Formula	Symmetry	System	Theory	Remark	Result
solid ScF3	Pm-3m	etch reaction ScF3(s) + 2 Hacnac(g) → ScF(acnac)2(g) + 2 HF(g) (acnac = 4-iminopent-2-en-2-olate)	ωB97M-V//r2SCAN+rVV10	only r2SCAN+rVV10 has a lab check's verdict	energy of the overall reaction per atom removed 3.03 eV
Ru/m-WO3(001) (single adatom, clean surface)	-	no reaction with the surface	r2SCAN+rVV10	this method missed its lab check	Eb = E_slab + E_atom − E_slab+atom 3.60 eV
monoclinic Ga2O3	-	Fe_Ga-Zn_Ga pair, charge 0, spin 2, on the Ga site with 4 O at a mean 1.84 Å and the Ga site with 6 O at a mean 2.00 Å, about C1 symmetry	HSE06	-	summed spin population Σρ(Fe) 3.60 electrons; summed spin population Σρ(Ga) 0.03 electrons; summed spin population Σρ(O) 0.36 electrons; summed spin population Σρ(Zn) 0.00 electrons
bixbyite In2O3	-	Si_In-O_i pair, charge +1, C1 symmetry, local vibrational mode: the 3rd highest of 5 found about its light atoms, mainly a stretch of O-Si	r²SCAN	-	modal KE fraction (O neighbour, 1.72 Å from defect Si) 0.37; fraction of the mode's kinetic energy localized on the defect's Si atom 0.35; fraction of the mode's kinetic energy localized on the defect's O atom 0.06; modal KE fraction (O neighbour, 1.76 Å from defect Si) 0.05; fraction of the mode's kinetic energy on one O atom 1.47 Å from the defect O atom 0.04; modal KE fraction (O neighbour, 1.70 Å from defect Si) 0.04
Cl on O's site in amorphous In-Ga oxide (In:Ga = 1:2)	-	at an O site originally bonded to Ga at 1.94 Å, Ga at 1.97 Å, In at 2.19 Å	HSE06	a learned potential made the glass; not checked against measurements; one site in one model	Fermi level, counted upwards from the conduction band minimum, at which the ion takes two electrons and parts into a neutral O vacancy and a distant ion (charge +1) 0.87 eV
monoclinic HfO2	-	Mg_Hf-H_i pair, μ_tot(q = +1) = 0 μB, μ_tot(q = 0) = 1 μB	r²SCAN	one charge is never the lowest (negative U); one vibration describes it poorly; from an extrapolated curve; such values missed their lab check	Huang-Rhys parameter for charge state +1, from the relaxed geometry of charge state 0 36
the reaction CH2CHCH* + O* → CH2CHC* + OH* on Pt(111)	-	-	r2SCAN+rVV10//rev-vdW-DF2	not checked against measurements	reaction energy with each species adsorbed separately -0.13 eV
sphalerite ZnSe	-	As_Zn, q = +1, without phonon-carrier scattering	r2SCAN + T-matrix and Boltzmann transport	this method missed its lab check on dopants that give free carriers; the defect's scattering is probably a little low	defect density required to reduce the lattice thermal conductivity by 10% at 300 K 9.9e+18 per cm³; defect density required to reduce the lattice thermal conductivity by 50% at 300 K 1.8e+20 per cm³
amorphous ternary oxide containing indium and zinc in a mole ratio of 5 to 1	-	O atom (neighbours In at 2.17 Å (which has 4 O), In at 2.18 Å (5 O), In at 2.19 Å (6 O), In at 2.33 Å (6 O); 3.61 Å from the defect) at an O vacancy holding two H (charge 0; as two H on metals; the missing O was bonded to 2 In and 1 Zn; nearest metals Zn at 1.9 Å, In at 2.2 Å, In at 2.4 Å, Zn at 3.2 Å and In at 3.4 Å)	LAK on r2SCAN geometries	such values missed their lab check; a learned potential made the glass; the structure isn't a minimum in HSE06	oxygen-17 quadrupolar coupling C_Q 2.13 MHz; asymmetry parameter η of the electric field gradient tensor 0.70
diamond-cubic Ge	-	Cr_i, at the measured lattice, charge +1, spin 5/2, about Td symmetry, nucleus: Cr with 10 Ge at 2.57 to 2.86 Å, part of the defect and with the most spin	r2SCAN on HSE06 geometries	-	net spin within the atom's Voronoi cell 4.085 electrons
Nb2N	P-31m	Mn_Nb	r²SCAN	not checked against measurements	dissolution energy of Mn with elemental bulk Mn and Nb as reference states 1.30 eV
Si(100)-(2×1), with one F on each dimer atom	-	N atom (in C2H6N; bonded to 2 C, and to Si of the surface) of reacted Ti(NMe2)4 (split into C6H18FN3Ti (with F from the slab, with no bond to the surface) and C2H6N (on Si)), coverage 0.85 per nm²	r2SCAN+rVV10	other products may be lower	r(N-C) 1.46 Å; adsorbate–surface N–Si bond length 1.72 Å; z coordinate relative to the highest non-hydrogen atom of the slab without adsorbate 0.0 Å
a-HfO2 on monolayer WSe2	-	O atom (bonded to 2 Hf at 1.94 to 1.97 Å with an angle of 110°; 3.3 Å from the defect's centre; 1.3 Å into the amorphous HfO2 from the interface) at an O vacancy (charge 0; 4.2 Å into the amorphous HfO2 from the interface) in a stack	HSE06 ΔSCF on HSE06+D3(BJ) geometries	atoms' shifts narrowly missed their lab check; one small model of the interface	O 1s binding energy shift with respect to the same atom without the defect -0.13 eV
wurtzite AlN	P6_3mc	Tc_Al, charge -1, spin 5/2, about C3v symmetry, nucleus: Al with 4 N at 1.84 to 1.91 Å, 3.12 Å from the atom with the most spin, mean of 6 alike	HSE06	the isotropic part lacks core polarization	isotropic hyperfine parameter a for ²⁷Al 3.32 MHz; b(²⁷Al) = (A∥ − A_iso)/2 0.47 MHz
amorphous multicomponent oxide with In, Ga and Zn cations in a mole ratio of 2:1:2	-	hydroxyl's O at interstitial H (charge +1)	r2SCAN with half a core hole	such values missed their lab check; a learned potential made the glass; some sites aren't minima in HSE06; some sites include a lasting rearrangement of the glass	site-to-site variation (1σ) in the O K-edge XAS centroid energy across 28 sites 0.30 eV; normalized first moment of the O K-edge absorption spectrum over 528–548 eV (1 eV broadening, calibrated to the measured ZnO peak, 4-site average for O bound to 2 In) 539.79 eV; spectral centroid Ec of the O K-edge absorption over 528–548 eV at 1 eV broadening, calibrated using the measured ZnO peak and averaged over the 3 sites with 2 In + 1 Ga coordination 540.34 eV; spectral centroid Ec of the O K-edge absorption over 528–548 eV at 1 eV broadening, calibrated using the measured ZnO peak and averaged over the 6 sites with 2 In + 1 Zn coordination 539.98 eV; spectral centroid Ec of the O K-edge absorption over 528–548 eV at 1 eV broadening, calibrated using the measured ZnO peak and averaged over the 4 sites with 1 In + 1 Zn coordination 540.06 eV; spectral centroid Ec of the O K-edge absorption over 528–548 eV at 1 eV broadening, calibrated using the measured ZnO peak and averaged over the 4 sites with 1 In + 2 Zn coordination 539.92 eV
reaction Si2H6* → 2 SiH3* on Ni/Si-terminated NiSi(111) precovered with 1.9 (EtCp) per nm²	-	A = 1.54 nm²	optB88-vdW//rev-vdW-DF2	the same calculation in rev-vdW-DF2 missed its lab check on clean surfaces' barriers; the barrier may be far too high, as the top wasn't joined to the reactant; no saddle, as the path falls straight to the products	energy of the highest point on the proposed path relative to the adsorbed reactant 0.84 eV; highest energy on the proposed pathway, referenced to products adsorbed on separate slabs 2.21 eV